compound	case	functional	remark	Maxwellian electron-impact ionization rate coefficient at Te = 2 eV [m³/s]	Maxwellian electron-impact ionization rate coefficient at Te = 3 eV [m³/s]	Maxwellian electron-impact ionization rate coefficient at Te = 5 eV [m³/s]	Maxwellian electron-impact ionization rate coefficient at Te = 10 eV [m³/s]
gaseous GeH2F	name: fluorogermyl radical	binary-encounter-Bethe (BEB) theory on Hartree-Fock orbitals with an ωB97M-V threshold	not checked against measurements	1.5e-16	1.1e-15	6.5e-15	3.3e-14
gaseous RuH(CO)3	name: tricarbonylhydridoruthenium	binary-encounter-Bethe (BEB) theory on Hartree-Fock orbitals with an ωB97M-V threshold	not checked against measurements; Hartree-Fock's electronic state may differ from DFT's	3e-16	2.3e-15	1.5e-14	7.9e-14
gaseous SiMe(OH)2	name: dihydroxo(methyl)silicon	binary-encounter-Bethe (BEB) theory on Hartree-Fock orbitals with an ωB97M-V threshold	not checked against measurements	3.9e-16	2.2e-15	1.2e-14	6e-14
gaseous SiH3(nBu)	name: butylsilane	binary-encounter-Bethe (BEB) theory on Hartree-Fock orbitals with an ωB97M-V threshold	not checked against measurements	2.1e-16	2.2e-15	1.7e-14	9.8e-14
gaseous GaMe3(OH2)	name: aquatrimethylgallium	binary-encounter-Bethe (BEB) theory on Hartree-Fock orbitals with an ωB97M-V threshold	not checked against measurements	3.8e-16	2.9e-15	1.9e-14	9.9e-14
gaseous GeCl2(NMe2)2	name: dichlorobis(dimethylamino)germane	binary-encounter-Bethe (BEB) theory on Hartree-Fock orbitals with an ωB97M-V threshold	not checked against measurements	4.7e-16	3.9e-15	2.7e-14	1.5e-13
gaseous GaCl2(OSiMe3)	name: dichloro(trimethylsiloxo)gallium	binary-encounter-Bethe (BEB) theory on Hartree-Fock orbitals with an ωB97M-V threshold	not checked against measurements	3.1e-16	3.1e-15	2.3e-14	1.4e-13
gaseous SiCl2(OH2)	name: aquadichlorosilicon	binary-encounter-Bethe (BEB) theory on Hartree-Fock orbitals with an ωB97M-V threshold	not checked against measurements	3.7e-16	2.8e-15	1.7e-14	8.5e-14
gaseous Al(MeCp)	name: (methylcyclopentadienyl)aluminium	binary-encounter-Bethe (BEB) theory on Hartree-Fock orbitals with an ωB97M-V threshold	not checked against measurements	1.3e-15	7.1e-15	3.4e-14	1.4e-13
gaseous Ti(OMe)3	name: trimethoxotitanium	binary-encounter-Bethe (BEB) theory on Hartree-Fock orbitals with an ωB97M-V threshold	not checked against measurements; Hartree-Fock's electronic state may differ from DFT's	3.7e-16	2.7e-15	1.8e-14	9.9e-14
gaseous LaH(NHMe)2	name: hydridobis(methylamido)lanthanum	binary-encounter-Bethe (BEB) theory on Hartree-Fock orbitals with an ωB97M-V threshold	not checked against measurements; Hartree-Fock's electronic state may differ from DFT's	1.1e-15	6.4e-15	3.2e-14	1.4e-13
gaseous Si(NMe2)2(OiPr)	name: bis(dimethylamido)(isopropoxo)silicon	binary-encounter-Bethe (BEB) theory on Hartree-Fock orbitals with an ωB97M-V threshold	not checked against measurements	9.9e-16	5.9e-15	3.5e-14	1.8e-13